Simulation summary

wurtzite AlN with 20.8% Sc on the cation sublattice, zero external stress, random alloy modelled by one Al$_{38}$Sc$_{10}$N$_{48}$ SQS
functional: HSE
longitudinal sound speed along c at open circuit: 9.67 km/s

gas-phase reaction ZrOF⁻ → ZrO⁻ + F
functional: ωB97M-V//ωB97X-D3(BJ)
remark: not checked against measurements
dissociation energy at 0 K: 6.64 eV